We ran transition-state theory on ωB97M-V//r²SCAN+rVV10 on the reaction [C2H5O]* + Hf(MeCp)2Me(OMe) → Me* + [C2H5O]Hf(MeCp)2(OMe) (Hf(MeCp)2Me(OMe) = methoxo(methyl)bis(methylcyclopentadienyl)hafnium) at a full inhibitor layer of ethanol (bound by EtOH + OH* → C2H5O* + H2O; 5.9 per nm²), less one molecule per cell, on amorphous HfO2 with 6.7×10¹⁴ OH/cm² (surface cell area 1.19 nm², p = 10 Pa) (remark: not checked against measurements; from a constrained structure, not a true saddle; one patch of a glass that a learned potential made; with estimated vibrations) and found that its log10 of the rate constant of the reaction from the adsorbed state in s⁻¹ (250 °C) is -15.1.